Q: What does r2SCAN meta-GGA give for Ag3Te2 in P4/nmm (element: Ag)?
A: The average binding energy of interstitial Ag is 0.29 eV atom⁻¹, the relative volume change on filling with silver is 7.3 %, the silver uptake in atoms per formula unit is 0.5 and the energy above competing phases after full Ag insertion is 31 meV atom⁻¹.